DFT results

compound; symmetry; system; theory; result
ordered TaW2.5Mo0.5; Pbam, #55; -; PBEsol; DOS within ~0.4 eV of EF 0.420 states/eV per atom
ordered PtSe1.5Te0.5; P2/m, #10; 2D sheet, N = 2 layers; rVV10; DOS within ~0.2 eV of EF 0.276 states/eV per atom